Computed values

HSE06 predicts that orthorhombic InGa2N3 (Cmc21, #36) has a computed E_gap of 2.20 eV.

TASK gives thortveitite-type In2Si2O7 a computed E_gap of 4.92 eV.